Calculated properties

We ran vdW-DF-C09 on CaK$_{2}$GeO$_{4}$ (space group I$\bar{4}$) and found that its average electron effective mass is 0.44 m_e.
We ran PBEsol on Na$_{5}$H$_{3}$F$_{2}$ (space group C2/m) and found that its calculated E$_{g}$^dir is 4.581 eV.